- isolated Al adatom on W(110) under 3% biaxial tensile strain: r2SCAN+rVV10 d_min(adatom–W) at the saddle point of the lowest-energy hopping path 2.55 Å, perpendicular height at the transition state for the most favourable hop, referenced to the clean surface's highest atom 2.03 Å, q_Bader(TS), lowest-barrier hop 0.73 e, absolute value of the Hirshfeld-projected spin moment on the adatom, easiest-hop TS 0.00 Bohr magnetons
- single Co adatom on the Ta(110) surface whose outermost layer is one-quarter W: r2SCAN+rVV10 (remark: functionals disagree on its spin; the added element's arrangement is assumed) nearest-neighbor W distance at the lowest-energy site 2.41 Å, vertical distance above the outermost atom of the clean surface, at the minimum-energy site 1.66 Å, Bader charge at the most stable site -0.49 e, abs(ms) of the adatom from Hirshfeld partitioning, lowest-energy adsorption site 1.76 Bohr magnetons